DFT results

NbO2 (niobium(IV) oxide), nanosheet, under +1% of biaxial strain in its plane; DFT (PBEsol); E_vac − EF: 7.52 eV
orthorhombic Ti2CSi(100) surface [Pmn21], 8.9 Å film; DFT (PBEsol); E_vac − EF: 3.62 eV
Ag3Sn, (100) film, about 7 Å thick, with Cu for the outermost Ag; DFT-LDA; E_vac − EF: 4.72 eV
tetragonal Ta2Co(101) surface [I4/mcm], 7.7 Å film; DFT (PBE); E_vac − EF: 4.28 eV
h-TiAl2(100) surface, 3.9 Å film; DFT (PBEsol); E_vac − EF: 4.22 eV
orthorhombic IrCo2Ag(110) surface [Pmmm], 6.4 Å film; DFT (PBEsol); E_vac − EF: 5.09 eV
C16 Zr2Ni(101) surface, 6.1 Å film; DFT (PBE); E_vac − EF: 3.57 eV
HgSnSe3 [P3m1], sheet, 3 layers; PBE+D3(BJ) (remark: doubtful); E_vac − EF: 5.90 eV
orthorhombic WIrO4(010) surface [Cmmm], 13.4 Å film; r2SCAN meta-GGA; E_vac − EF: 4.76 eV
La3In, (111) film, about 9 Å thick, with Mg for the outermost In; optB88-vdW; E_vac − EF: 3.27 eV
C49-titanium disilicide(100) surface, 3.5 Å film; optB88-vdW; E_vac − EF: 4.50 eV; vs measured: TiSi2 (Fddd): work function 4 eV (approximate mid-value of reported values)
orthorhombic Pd2GaSb(100) surface [Pmn21], 5.6 Å film; revPBE; E_vac − EF: 4.25 eV
tetragonal Co2B (dicobalt boride) [I4/mcm], (101) surface plane, 6.4 Å film; DFT-LDA; E_vac − EF: 4.79 eV
tetragonal TaZrCu(100) surface [I4mm], 4.3 Å film; r²SCAN+SOC; E_vac − EF: 3.86 eV
K, (001) film, about 8 Å thick, with Cs for the outermost K; PW91; E_vac − EF: 1.89 eV
trigonal RuWN2(11-20) surface [P3m1], 8.5 Å film; DFT-LDA; E_vac − EF: 4.87 eV
TaAs [I41md], (100) surface, 6.9 Å film; DFT (PBE); E_vac − EF: 4.77 eV
D019 Zr3Al(0001) surface, 7.5 Å film; rSCAN; E_vac − EF: 4.05 eV
YbTe (ytterbium(II) telluride), slab model of the (001) surface, about 12 Å thick, with Pb for the outermost Yb; DFT (PBEsol); E_vac − EF: 3.72 eV
half-Heusler MgCuBi [F-43m], (110) surface, 11.2 Å film; optB88-vdW; E_vac − EF: 4.26 eV
Ta6C5Si, (100) film, about 10 Å thick ({110} on the underlying cubic axes), with Nb for the outermost Ta; DFT (PBEsol); E_vac − EF: 3.78 eV
orthorhombic Ba3Al2Si2(010) surface [Immm], 12.8 Å film; vdW-DF-cx; E_vac − EF: 1.90 eV
β-iron monoboride(001) surface [Pnma], 4.0 Å film; DFT (PBE); E_vac − EF: 4.73 eV; vs measured: FeB (Pnma): work function 3.6 eV
orthorhombic HfZrSi4(010) surface [Amm2], 3.7 Å film; DFT (PBE); E_vac − EF: 4.54 eV